Formula & Symmetry & Functional & D(E) averaged from about 0.4 eV below to about 0.4 eV above EF [states/eV per atom] \\
\hline
Hf4TiN5 & No. 166 & DFT-LDA & 0.332 \\
PtTe & No. 166 & MS2 & 0.442 \\